Calculated properties

r2SCAN+rVV10 gives Ca₄MgN in #63 a magnetisation of 0.019 T and a spin polarisation at Fermi level of -47 %. r2SCAN+rVV10 predicts that CoBi₃ (010) in #14 (Bi-terminated, with 2 Bi beneath) has a surface energy of 0.30 J/m2. r²SCAN gives Ca₂Cu₅Al₅ (010) in #47 (terminated by 2 Al, with CaCu₃ beneath) a work function of 4.17 eV. r²SCAN predicts that a (100)-oriented surface of SRO (SrRuO₃) in #11 (O-terminated, with Sr beneath) has a filled surface states above valence top of 0.29 eV, an empty surface states below conduction bottom of 0.10 eV and a tensile surface stress averaged over directions of 0.7 N/m. r²SCAN predicts that 4H-zinc sulphide (213̄0) in #186 (ZnS-terminated, with Zn₂S₂ beneath) has a surface energy of 0.57 J/m2. r²SCAN predicts that Pr₃NS₃ (100) in #62 (S-terminated, with Pr beneath) has an outer atoms move out from slab middle (S) of 0.07 Å. r2SCAN with HSE06 band edges gives an aluminum-on-germanium substitution in ZnGa₂GeN₄ in #121 (remark: further charges may be stable) a unpaired electrons (charge 0) of 1 and a unpaired electrons (charge -1) of 0.00. r²SCAN predicts that a neutral sulfur vacancy in Cu₂CdGeSeS₃ in #8 (under S-rich growth conditions, 2a site at x = 0.89, y = 0, z = 0.75) has a formation energy of 2.06 eV.